| compound | space group | system | functional | remark | axial ⁶¹Ni hyperfine coupling b (A∥ = a + 2b) [MHz] |
|---|---|---|---|---|---|
| 4H-SiC | P63mc | Ni on Si's site, 4H polytype, charge 0, spin 1, on the hexagonal site of Si, about Cs symmetry, nucleus: Ni with 4 C at 1.95 to 1.97 Å, part of the defect and with the most spin | r2SCAN on HSE06 geometries | transition-metal guests' couplings missed their lab check; the orbital term is left out, and may be large | -20.1 |
| wurtzite GaN | - | Ni_{i}, charge +1, spin 1/2, about Cs symmetry, nucleus: Ni with 3 N at 1.92 to 1.98 Å and 6 Ga at 2.31 to 2.46 Å, part of the defect and with the most spin | r2SCAN on HSE06 geometries | transition-metal guests' couplings missed their lab check; the orbital term is left out, and may be large | 73.0 |